Calculated properties

the gas-phase silylation Cu(acac)2 + SiH2Cl2 → Cu(SiHCl2)(acac) + Hacac, Hacac: acetylacetone (enol), acac: acetylacetonate
functional: ωB97X-D3(BJ)
Cu-O distance (reacting bond in the first reactant): 1.92 Å
Cu-O Mayer bond order (reacting bond in the first reactant): 1.16
Hirshfeld charge on the Cu in the first reactant: 0.65 e
H-Si distance (reacting bond in the second reactant): 1.47 Å
H-Si Mayer bond order (reacting bond in the second reactant): 0.94